Computed values

DFT (r2SCAN) predicts that Cu5Y (space group F-43m) has a reflectance at a wavelength of 450 nm of 54 %, a reflectance at a wavelength of 550 nm of 61 %, a reflectance at a wavelength of 633 nm of 58 % and a reflectance at a wavelength of 650 nm of 58 %.

DFT (r2SCAN) gives PtAgF5 (space group C2/c) an electric field gradient (EFG) V_zz at silver nuclei of -2.76 ×10²¹ V/m² and a η_Q(Ag) of 0.60.

DFT (r2SCAN) predicts that ZnNiLa (space group P-62m) has a width of the hyperbolic region of 0.00 eV and an interband ε_2 averaged over 800–2500 nm of 45.

DFT (r2SCAN) gives InRuNi2Sc4 (space group R-3m) an interband part of Im ε(ω) at a photon energy of 0.5 eV of 86, an interband part of Im ε(ω) at a photon energy of 0.75 eV of 60, an interband part of Im ε(ω) at a photon energy of 1 eV of 23, an interband part of Im ε(ω) at a photon energy of 1.25 eV of 14, an interband part of Im ε(ω) at a photon energy of 1.5 eV of 9.3 and an interband part of Im ε(ω) at a photon energy of 2 eV of 12.

DFT (r2SCAN) predicts that InAg3Sr (space group Cm) has a color coordinate L* of 87, an a* (CIELAB colour) of 1, a CIELAB yellow-blue coordinate b* of 5 and a chroma (C*_ab) of 5.

DFT (r2SCAN) predicts that Al5Zn (space group Cm) has an average volume per atom of 15.8 A^3/atom.

r2SCAN+rVV10 predicts that InSb3Se6 (space group P2_1/m) has a bulk modulus B_0 of 27 GPa.

DFT (r2SCAN) predicts that Ca3MgO4 (space group Pmmm) has an average volume per atom of 12.8 A^3/atom.